ilmenite-type CuVO3 (R-3); r²SCAN+rVV10; ΔE_f: -1.97 eV/atom
monoclinic In3AsTe3 (Cm); r²SCAN+rVV10; mass per unit volume: 5.68 g cm⁻³; energy relative to competing phases: 9 meV atom⁻¹; E_coh: 3.04 eV/atom